DFT results

Crystal, Space group, Case, Method, Remark, Result
"cleavage of hydrogen from surface-bound SiH3F, with SiH2F and H both staying adsorbed, on NbSi2(10-12) terminated by silicon", -, -, RPBE//rev-vdW-DF2, -, activation barrier relative to the adsorbed reactant 0.05 eV; TS energy vs. gas-phase reactant -0.29 eV
hexagonal gallium(III) nitride, -, "substitutional S impurity at the N site (S_N), charge state +1, free-carrier scattering neglected, directionally averaged", HSE06 (partly with r2SCAN force constants) + T-matrix and Boltzmann transport, the same calculation in r2SCAN missed its lab check on dopants that give free carriers; the defect's scattering is probably a little low, defect density required to reduce the lattice thermal conductivity by 10% at 300 K 1.7e+19 per cm³; defect density required to reduce the lattice thermal conductivity by 50% at 300 K 3e+20 per cm³
(001)-oriented polar orthorhombic Hf0.5Zr0.5O2 (space group Pca2_1) between short-circuited (110)-oriented tungsten electrodes, -, "8 cation planes thick, ordered alloy, bcc W strained to fit the film, abrupt single-domain model, polarization counted from cubic fluorite, with 1 O removed for each outermost cation at its top interface, polarized toward the top interface, at the interface that the polarization points toward", r2SCAN+rVV10, not checked against measurements; the film reconstructed here, "vertical distance between the outermost film cations and the electrode's surface plane 2.42 Å; corrugation of the electrode plane nearest the film 0.24 Å; Bader charge summed over the near half of the electrode, per interface area -5.04 e/nm²"
amorphous SiO2 with 4.1 Si-CH3 per nm², -, "Si atom (in a molecule with no bond to the surface; bonded to 4 O) of intact adsorbed Si(OEt)4, coverage 0.69 per nm²", HSE06 ΔSCF on r2SCAN+rVV10 geometries, "its lab check passed, but had no case like this; one small patch, and a learned potential made the glass", BE(Si 2p3/2) relative to E_vac of the surface prior to adsorption (single-line experimental calibration) 106.92 eV; Si 2p3/2 CLS relative to the substrate component -1.18 eV
cyclo[C(CH2CH3)(O)CHCHCHCH]* → EtCp* + O* on Ru(0001), -, -, RPBE//rev-vdW-DF2, -, activation barrier relative to the adsorbed reactant 0.20 eV
interstitial O near the interface of amorphous HfO2 on amorphous InGaZnO4, -, "1.4 Å into the amorphous InGaZnO4 from interface 1, bonded to 1 O at charge +2, bonded to 1 Ga + 3 Zn at charge -2", HSE06 hybrid DFT, one site in one model; the glass itself may hold the carrier; includes a wider rearrangement of the stack; the defect moves or rebonds away from this site; this method missed its lab check; includes rebonding, configuration-coordinate difference ΔQ between the 0 and -2 charge states 11.9 amu^½ Å
gas-phase oxidative addition of HCl to IrCl(CO)3 to form IrHCl2(CO)3, -, -, transition-state theory with Eckart tunneling on ωB97M-V//ωB97X-D3(BJ), this method missed its lab check on rates; may be far slower at low pressure, decadic logarithm of the fraction of reactive collisions in the infinite-pressure limit at 100 °C -16.3; decadic logarithm of the fraction of reactive collisions in the infinite-pressure limit at 200 °C -13.8; decadic logarithm of the fraction of reactive collisions in the infinite-pressure limit at 300 °C -12.1; decadic logarithm of the fraction of reactive collisions in the infinite-pressure limit at 400 °C -10.9
gas-phase dissociative ionization e⁻ + Hf(NH2)3(NMe2) → Hf(NH2)2(NMe2) + NH2⁺ + 2 e⁻, -, -, B2GP-PLYP-D3(BJ)//ωB97X-D3(BJ), not checked against measurements, thermochemical onset at 0 K 15.66 eV
cubic Laves phase CaPd2, -, r2SCAN-optimized geometry, HSE06 hybrid DFT, -, ρ₀λ product (constant mean free path approximation) 23.2 ×10⁻¹⁶ Ω m²
a-InGaZnO4 (cooling rate 270 K/ps), -, "O atom (bonded to 2 In and 1 Zn; 3.63 Å from the defect) at an O vacancy (charge +2; the missing O was bonded to 2 In and 1 Ga; nearest metals Ga at 1.9 Å, In at 2.4 Å, In at 2.6 Å, Ga at 3.5 Å and Ga at 3.5 Å)", r2SCAN meta-GGA, such values missed their lab check; a learned potential made the glass, NQCC C_Q for ¹⁷O 5.35 MHz; asymmetry parameter of the nuclear quadrupole interaction 0.86
gas-phase ion-pair formation e⁻ + SiMe3(tBu) → SiMe2(tBu)⁺ + CH3⁻ + e⁻, -, -, B2GP-PLYP-D3(BJ)//ωB97X-D3(BJ), not checked against measurements, thermochemical onset at 0 K 9.91 eV
amorphous Al2O3 surface with an OH density of 7.2 nm⁻², -, "reaction SiMe2Cl2 → SiMe2Cl* + Cl* (SiMe2Cl2 = dichlorodimethylsilane), cell footprint 1.11 nm²", optB88-vdW//r2SCAN+rVV10, "not checked against measurements; a product has no bond to the surface, and might desorb; one patch of a glass that a learned potential made; the slab has a lower form", reaction energy to the adsorbed products relative to the separated reactants (annealed surface) -1.42 eV
amorphous HfO2 surface with an OH density of 6.7 nm⁻², -, "reaction [C6H5N]H* + Hf(NEtMe)4 → [C6H5N]Hf(NEtMe)3* + HNEtMe (Hf(NEtMe)4 = tetrakis(ethylmethylamido)hafnium) at a full inhibitor layer of aniline (bound by aniline + OH* → C6H6N* + H2O; 4.2 per nm²), cell footprint 1.19 nm²", ωB97M-V//r2SCAN+rVV10, not checked against measurements; a higher saddle may lie on the way; an unconfirmed saddle; crowded by its periodic images; one patch of a glass that a learned potential made, activation energy Ea referenced to the adsorbed state 2.30 eV
amorphous Si3N4 with 4.3 NH2 and 4.3 NH per nm², -, "reaction [C2H3O2]* + HfCp2Cl2 → Cl* + [C2H3O2]Hf(C5H5)2Cl (HfCp2Cl2 = dichlorobis(cyclopentadienyl)hafnium) at a full inhibitor layer of acetic acid (bound by AcOH + NH2* → C2H3O2* + NH3; 4.3 per nm²), 1.16 nm² cell", ωB97M-V//r2SCAN+rVV10, not checked against measurements; its edge-sharing tetrahedra may be unusually reactive; one patch of a glass that a learned potential made; the slab has a lower form, "overall reaction energy, separated reactants to separated products 1.54 eV"
Ni monovacancy on the Si termination of MnP-type NiSi(011), -, "lowest-energy termination, no surface reconstruction", PBEsol + transition-state theory with r2SCAN vibrations, the same calculation in r2SCAN missed its lab check on pure metals' adatoms; a lower path may exist, "log10 of the defect diffusivity along [100] in cm²/s at 300 °C -10.7; log10 of the surface mass-transport diffusivity δD (cm³/s) at 100 °C along [100], stoichiometric crystal -33.1; log10 of the surface mass-transport diffusivity δD (cm³/s) at 300 °C along [100], stoichiometric crystal -24.2; log10 of the surface mass-transport diffusivity δD (cm³/s) at 400 °C along [100], stoichiometric crystal -21.7"
the aqueous half-reaction [VCl(H2O)5]²⁺ + e⁻ ⇌ [VCl(H2O)5]⁺, -, -, r2SCAN-D4/SMD//B3LYP-D4 with no outer waters and a literature proton hydration energy, the same calculation in ωB97M-V/SMD missed its lab check; the method's mean absolute error on like measurements is 0.26 V, E° vs SHE 0.07 V
gaseous NCl2, -, name: nitrogen dichloride, binary-encounter-Bethe (BEB) theory on Hartree-Fock orbitals with an ωB97M-V threshold, not checked against measurements, maximum total electron-impact ionization cross section 7.53 Å²; electron energy at the peak of the ionisation cross section 76 eV
the gas-phase dissociative ionization e⁻ + MoO2Cl2(SMe2) → MoO2Cl(SMe2)⁺ + Cl + 2 e⁻, -, -, B2GP-PLYP-D3(BJ)//ωB97X-D3(BJ), not checked against measurements, thermochemical onset at 0 K 10.55 eV
"Al0.75Sc0.25N (wurtzite), Ca content 4.17% and Si content 4.17% of cation sites", -, "zero stress, one Al32Sc12Si2Ca2N48 special quasirandom structure (SQS), single-domain", r2SCAN meta-GGA, not checked against measurements, elastic stiffness C11 309 GPa; elastic stiffness C12 144 GPa; elastic stiffness C13 124 GPa; elastic stiffness C33 246 GPa; elastic stiffness C44 99 GPa
cubic scandium(III) oxide, "Ia-3, No. 206", interstitial Cu atom (Cu_i), r2SCAN with HSE06 band edges, a further charge may be stable; a lower state may be missing, highest stable defect charge state 3 e
short-circuited thin-film capacitor of (001)-oriented P4mm PbTiO3 contacted by the RuO2 planes of two SrRuO3(001) electrodes, -, "17 cation layers, PbO-terminated, -1% biaxial strain, cubic perovskite SrRuO3 strained to match the film, abrupt interfaces, single domain, layers numbered from the interface the polarization points away from", r2SCAN+rVV10, not checked against measurements, plane-resolved DOS at E = EF in cation plane no. 1 0.066 per eV per cation; plane-resolved DOS at E = EF in cation plane no. 2 0.013 per eV per cation; plane-resolved DOS at E = EF in cation plane no. 3 0.0014 per eV per cation; plane-resolved DOS at E = EF in cation plane no. 4 0.00035 per eV per cation; plane-resolved DOS at E = EF in cation plane no. 5 2.2e-05 per eV per cation; plane-resolved DOS at E = EF in cation plane no. 6 1.1e-05 per eV per cation
NbRh, "Pmma, No. 51", -, r2SCAN meta-GGA, not checked against measurements; the lattice has imaginary phonons at 295 K in one or more functionals, "SF, summed over both spins 37.6 Å⁻²; average Fermi velocity 4.98 ×10⁵ m/s; electronic density of states at the Fermi energy, N(EF) 0.813 states/(eV atom)"
amorphous In-Zn mixed oxide with a molar In-to-Zn ratio of 1:3, -, "Zn atom (bonded to 4 O; 3.29 Å from the defect) at an O vacancy (charge +2; the missing O was bonded to 4 In; nearest metals In at 2.2 Å, In at 2.5 Å, In at 2.6 Å, In at 2.6 Å and Zn at 2.9 Å)", r2SCAN meta-GGA, such values missed their lab check; a learned potential made the glass, C_Q(⁶⁷Zn) -10.1 MHz; asymmetry parameter of the nuclear quadrupole interaction 0.51
clean Pt(111) surface, -, "one impact of a neutral 6.8 eV Xe atom, incident at 30° from the normal, on a line that passes 0.53 Å from Pt at the top and 0.58 Å from Pt 2.3 Å below the top, slab at 0 K, at the moment of the greatest force on the projectile", r2SCAN+rVV10 on r2SCAN geometries, "not checked against measurements; one trajectory, not a mean", system potential energy measured from that of the unperturbed target and the free projectile 3.96 eV
wurtzite polymorph of ZnS, -, at its own relaxed lattice constants, HSE06 hybrid DFT, -, cell length a 3.834 Å; lattice constant c 6.279 Å
Ir(111) whose terrace holds 1.0 Cl atoms per nm², -, "etch step *IrCl3 + *Cl → IrCl4(g) (the Ir is an adatom, and takes Cl from the terrace), simulation cell with a 1.02 nm² cross-section parallel to the surface", rev-vdW-DF2//r2SCAN+rVV10, not checked against measurements, ΔE_rxn (to adsorbed products) -0.02 eV
"Hf0.5Zr0.5O2:Sm (Pca2₁, 12.5% cation-site substitution, 3.12% of O sites vacant for charge balance)", -, "fully relaxed, single Hf14Zr14Sm4O62 SQS", r2SCAN meta-GGA, not checked against measurements; the polar phase is strongly distorted, bulk modulus (Voigt–Reuss–Hill average) 194 GPa; modulus of rigidity (Hill average) 87 GPa
"cleavage of hydrogen from surface-bound CNH2, with CNH and H both staying adsorbed, on Al3Ta(110) terminated by aluminum", -, -, harmonic transition-state theory on optB88-vdW//rev-vdW-DF2, the same calculation in rev-vdW-DF2 missed its lab check on barriers; a lower minimum than the products' lies just after the saddle, "lg(k_rev/s⁻¹) at 300 °C, site-normalised, unit coverages 5.0"
"Si(100)-(2×1), with one H on each dimer atom", -, "reaction Si-H* + Hf(MeCp)2Me(OMe) → Si-Me* + HfH(MeCp)2(OMe) (Hf(MeCp)2Me(OMe) = methoxo(methyl)bis(methylcyclopentadienyl)hafnium), 1.18 nm² cell, gas at 10 Pa", transition-state theory on ωB97M-V//r2SCAN+rVV10, r2SCAN+rVV10 missed its lab check on sticking probabilities; with estimated vibrations, "log10 of the net turnover frequency in s⁻¹ at 150 °C, neglecting competing reactions -11.2; log10 of the net turnover frequency in s⁻¹ at 250 °C, neglecting competing reactions -9.6; log10 of the net turnover frequency in s⁻¹ at 350 °C, neglecting competing reactions -8.5; log10 of the net turnover frequency in s⁻¹ at 450 °C, neglecting competing reactions -7.7"
gaseous WO2(NEtMe)2⁺, -, "doublet, cation of: bis(ethylmethylamido)dioxotungsten", ωB97X-D3(BJ), -, center–ligand internuclear distance R(W–O) 1.699 Å; distance from the W centre to the nearest ligand N atom 1.919 Å; max. central atom-ligand distance d(W-N) 2.090 Å; angle between two W–N bonds 107 deg; narrowest N–W–O angle 104 deg; θ_max(N–W–O) 114 deg
amorphous Ga-Zn mixed oxide with a molar Ga-to-Zn ratio of 5:1, -, "Ga atom (neighbours O at 1.88, 1.93, 1.93 and 2.14 Å; H at 1.55 Å; nearest metal Ga at 2.88 Å; 1.55 Å from the defect) at an O vacancy holding one H (charge -1; as H on metal; the missing O was bonded to 3 Ga; nearest metals Ga at 1.6 Å, Ga at 1.8 Å, Ga at 2.1 Å, Ga at 3.4 Å and Ga at 3.4 Å)", LAK ΔSCF on r2SCAN geometries, "not checked against measurements; a learned potential made the glass; metals trap two of the electrons, and in HSE06 such forms are almost never as stable as charge +1; without the cell's charged background, about 0.2 eV higher per unit of positive charge", ΔEB(Ga 2p) with respect to the pristine-film Ga average -0.77 eV
monoclinic P21/c HfO2 co-doped with Si (6.25%) and Ce (6.25%) on the cation sublattice, -, "fully relaxed, single Hf28Si2Ce2O64 SQS", DFT (PBEsol), not checked against measurements, average ion-clamped dielectric constant ε∞ 4.99